Task: estimate the PBEsol+DMFT result for In substituting for Si (In$_{Si}$) in gupeiite (Fe$_{3}$Si) (25% In substitution).
Answer: largest lasting magnetic moment of any d shell in the paramagnetic regime 2.367 μB and maximum short-time (τ = 0) d-shell moment 2.625 μB

Task: estimate the PBEsol+DMFT result for Ba$_{2}$RuAlO$_{6}$ (space group R$\bar{3}$m, #166) (remark: not the ground state).
Answer: largest lasting magnetic moment of any d shell in the paramagnetic regime 2.315 μB and maximum short-time (τ = 0) d-shell moment 2.643 μB

Q: What does PBEsol+DMFT give for a neutral Mn vacancy (V$_{Mn}$) in Mg$_{2}$CrMn$_{3}$S$_{8}$ (space group R$\bar{3}$m, #166) (28 atoms per supercell)?
A: The largest lasting magnetic moment of any d shell in the paramagnetic regime is 3.001 μB and the maximum short-time (τ = 0) d-shell moment is 3.264 μB.

Q: What does PBEsol+DMFT give for Rh7Co (space group Fm-3m) (remark: not the ground state)?
A: The largest lasting magnetic moment of any d shell in the paramagnetic regime is 1.086 μB and the maximum short-time (τ = 0) d-shell moment is 1.751 μB.

Task: estimate the PBEsol+DMFT result for a neutral Cu vacancy (V$_{Cu}$) in Pt$_{2}$NiCuAl$_{2}$ (space group R3m, #160) (24 atoms per supercell).
Answer: largest lasting magnetic moment of any d shell in the paramagnetic regime 0.300 μB and maximum short-time (τ = 0) d-shell moment 1.034 μB

Q: What does PBEsol+DMFT give for O substituting for P (O$_{P}$) (next to 3 Hf and 3 Ti) in Hf$_{3}$TiBi$_{2}$P$_{2}$ (space group P3m1, #156) (25% O substitution)?
A: The largest lasting magnetic moment of any d shell in the paramagnetic regime is 0.368 μB and the maximum short-time (τ = 0) d-shell moment is 1.656 μB.

Q: What does PBEsol+DMFT give for Rh3Sn (space group Fmmm)?
A: The largest lasting magnetic moment of any d shell in the paramagnetic regime is 0.225 μB, the maximum short-time (τ = 0) d-shell moment is 1.259 μB and the mass enhancement factor is 1.255.

Q: What does PBEsol+DMFT give for a neutral V vacancy in VMo2CrO6 (space group R3) (40-atom cell) (remark: doubtful: the cell, or its vacuum, may be too small for this result)?
A: The largest lasting magnetic moment of any d shell in the paramagnetic regime is 2.515 μB and the maximum short-time (τ = 0) d-shell moment is 2.784 μB.

Q: What does PBEsol+DMFT give for K$_{4}$CoP$_{2}$ (space group R$\bar{3}$m, #166)?
A: The largest lasting magnetic moment of any d shell in the paramagnetic regime is 1.901 μB and the maximum short-time (τ = 0) d-shell moment is 2.034 μB.

Task: estimate the PBEsol+DMFT result for Mn$_{2}$PtNi$_{9}$ (space group Cmmm, #65).
Answer: largest lasting magnetic moment of any d shell in the paramagnetic regime 3.566 μB and maximum short-time (τ = 0) d-shell moment 3.721 μB

Task: estimate the PBEsol+DMFT result for Nb$_{5}$Si$_{3}$ (space group Fmmm, #69).
Answer: largest lasting magnetic moment of any d shell in the paramagnetic regime 0.085 μB and maximum short-time (τ = 0) d-shell moment 1.722 μB

Q: What does PBEsol+DMFT give for the (100) surface of Mo$_{2}$Co$_{3}$Si$_{4}$ (space group Imm2, #44) (film thickness 7.7 Å)?
A: The largest lasting magnetic moment of any d shell in the paramagnetic regime is 0.257 μB, the maximum short-time (τ = 0) d-shell moment is 1.840 μB and the mass enhancement factor is 1.211.

Task: estimate the PBEsol+DMFT result for the (100) surface of TiNbO$_{4}$ (space group Pmma, #51) (film thickness 7.8 Å).
Answer: largest lasting magnetic moment of any d shell in the paramagnetic regime 0.859 μB and maximum short-time (τ = 0) d-shell moment 1.498 μB

Task: estimate the PBEsol+DMFT result for the (111) surface of Pd3Ag (space group Pm-3m) (4.5 Å film).
Answer: largest lasting magnetic moment of any d shell in the paramagnetic regime 0.101 μB, maximum short-time (τ = 0) d-shell moment 0.649 μB and mass enhancement factor 1.234

Q: What does PBEsol+DMFT give for Cd substituting for Si (Cd$_{Si}$) in C40 CrSi$_{2}$ (space group P6$_{2}$22, #180) (1 out of 18)?
A: The largest lasting magnetic moment of any d shell in the paramagnetic regime is 0.324 μB and the maximum short-time (τ = 0) d-shell moment is 1.889 μB.

Q: What does PBEsol+DMFT give for a neutral Ru vacancy (V$_{Ru}$) in YMnRuC$_{2}$ (space group I$\bar{4}$m2, #119) (25 atoms per supercell)?
A: The largest lasting magnetic moment of any d shell in the paramagnetic regime is 0.538 μB and the maximum short-time (τ = 0) d-shell moment is 1.942 μB.